Calculated properties

Within BLYP, the (112̄0) surface of rhombohedral Al₄C₃ (8.3 Å thick film) is found to have an electron affinity of 3.3 eV.
P_C in a sheet of C (1 out of 32) was studied in HSE06, where its electron affinity equals 4.0 eV.
The (100) surface of tetragonal CsPbBr₃ (I4/mcm) (12.5 Å thick film) was studied in PBE, where its electron affinity equals 3.6 eV.
Within PBEsol, the (101̄0) surface of 2H-SiGe (13.5 Å thick hydrogen-passivated film) is found to have an electron affinity of 3.7 eV.
The (112̄0) surface of rhombohedral In₂Ga₂AlP₅ (R3m) (4.0 Å thick film) was studied in PBEsol, where its electron affinity equals 3.8 eV.
Within r²SCAN+D3(BJ), an atomically thin sheet of rhombohedral BiSbSe₃ (R3m) (layer count 1) (remark: doubtful) is found to have an electron affinity of 4.9 eV.
Within PBEsol, the (112̄0) surface of rhombohedral ZnSiAsBi (R3m) (8.3 Å thick film) is found to have an electron affinity of 4.4 eV.
Within HSE03, the (111) surface of Cu2O (Pn-3m) (10.0 Å film) is found to have an electron affinity of 4.0 eV. Experimentally, Cu2O (cuprite, Pn-3m) has an electron affinity of 3.3 eV (approximate).
A (101)-cut slab of GeO₂ (about 7 Å thick, with sulfur in place of the outermost oxygen) was studied in LDA, where its electron affinity equals 5.4 eV.
An atomically thin sheet of monoclinic Ga₂TeSe (Cm) (4L) was studied in PBE+D3(BJ) (remark: doubtful), where its electron affinity equals 4.6 eV.
The (010) surface of monoclinic Al₅PAs₃Sb (Cm) (6.1 Å thick film) was studied in r²SCAN+D3(BJ), where its electron affinity equals 5.0 eV.
The (0001) surface of α-Al₂O₃ (4.4 Å thick film) was studied in r2SCAN, where its electron affinity equals 1.8 eV. Experimentally, Al2O3 (phase not stated) has an electron affinity of 1.35 eV.